Calculated properties

PdCu4 (P42/m, No. 84)
functional: PBEsol+DMFT
max. long-lived d moment (PM state): 0.013 μB
largest unscreened (instantaneous) d-shell local moment: 0.583 μB
quasiparticle mass enhancement 1/Z: 1.004

VTe3 (Cmcm), at 1 GPa
functional: PBEsol+DMFT
max. long-lived d moment (PM state): 0.277 μB
largest unscreened (instantaneous) d-shell local moment: 1.940 μB
quasiparticle mass enhancement 1/Z: 1.211

Ru2CoPt4Cu (P4/mmm, No. 123), -1.5% biaxial strain in (001), no Poisson relaxation
functional: PBEsol+DMFT
max. long-lived d moment (PM state): 1.182 μB
largest unscreened (instantaneous) d-shell local moment: 1.768 μB
quasiparticle mass enhancement 1/Z: 1.905

BiNi2GaO6 (R3), -2.4% biaxial strain in the (11-20) plane
functional: PBEsol+DMFT
max. long-lived d moment (PM state): 1.772 μB
largest unscreened (instantaneous) d-shell local moment: 1.852 μB

SnCo2SeS2 (C2/m, No. 12)
functional: PBEsol+DMFT
max. long-lived d moment (PM state): 0.197 μB
largest unscreened (instantaneous) d-shell local moment: 1.355 μB
quasiparticle mass enhancement 1/Z: 1.334

Ca2NiN2 (C2/m)
functional: PBEsol+DMFT
max. long-lived d moment (PM state): 0.047 μB
largest unscreened (instantaneous) d-shell local moment: 1.043 μB

NiAgGa4 (P4/mmm, No. 123)
functional: PBEsol+DMFT
max. long-lived d moment (PM state): 0.034 μB
largest unscreened (instantaneous) d-shell local moment: 0.970 μB
quasiparticle mass enhancement 1/Z: 1.048

La3Ru2Pb3 (C2/m, No. 12)
functional: PBEsol+DMFT
max. long-lived d moment (PM state): 0.087 μB
largest unscreened (instantaneous) d-shell local moment: 1.486 μB
quasiparticle mass enhancement 1/Z: 1.071

FeRh4ZnIn2 (P4/mmm)
functional: PBEsol+DMFT
max. long-lived d moment (PM state): 3.026 μB
largest unscreened (instantaneous) d-shell local moment: 3.142 μB

HfMnAu6 (C2/m, No. 12), +3.6% uniaxial deformation along [010]
functional: PBEsol+DMFT
max. long-lived d moment (PM state): 3.882 μB
largest unscreened (instantaneous) d-shell local moment: 3.962 μB

Fe7Ni3 (C2/m, No. 12), -1% uniaxial deformation along [001]
functional: PBEsol+DMFT
max. long-lived d moment (PM state): 1.602 μB
largest unscreened (instantaneous) d-shell local moment: 2.284 μB
quasiparticle mass enhancement 1/Z: 3.356

TiAl6 (C2/m, No. 12)
functional: PBEsol+DMFT
max. long-lived d moment (PM state): 0.360 μB
largest unscreened (instantaneous) d-shell local moment: 1.687 μB
quasiparticle mass enhancement 1/Z: 1.153